AlB2N2P in Cm; PBE+D3(BJ); calculated width of the largest electronic gap close to E_F 0.612 eV; calculated energy gap between occupied and unoccupied states 0.612 eV
Ge4S2SeTe in Pm, I substituting for Te, 1 in 4; rVV10; calculated width of the largest electronic gap close to E_F 0.594 eV; calculated energy gap between occupied and unoccupied states 0.000 eV